Calculated properties

HSE06 with spin–orbit coupling predicts that Ta3Ru5B2 [P4/mbm] has a undoped Seebeck coefficient (300 K) of -6 μV/K, a undoped Seebeck coefficient (600 K) of -9 μV/K and a undoped Seebeck coefficient (900 K) of -10 μV/K.